Calculations on O at an interstitial site in low-density amorphous InGaZnO₄, ρ = 4.75 g cm⁻³ (site relaxing to an O–O peroxide dimer in the 0 charge state, with neighbors Ga at 1.89 Å and In at 2.15 Å on one end, Zn at 2.05 Å and In at 2.22 Å on the other) with HISS (remark: a learned potential made the glass; not checked against measurements, and a related check on crystals missed; one site in one model; includes a lasting rearrangement of the glass) yield a (2-/0) CTL below the CBM of 1.57 eV and a (2-/0) CTL above the VBM of 1.89 eV.

With DFT-HSE06, we obtain for a substitutional Mn impurity at the Ga site in alpha-GaN (lowest-energy structure taken separately for each charge) (remark: not checked against measurements) an acceptor ionization energy (-/0) of 1.63 eV, a shift per unit pressure of the (0/-1) defect level measured from the valence band edge, ET − EV of 19 meV/GPa and a pressure coefficient of EC − ε(0/-1) of 19 meV/GPa. In the lab, GaN (P63mc) shows a defect level above the valence band of 1.8 eV (for Mn, acceptor ionization energy).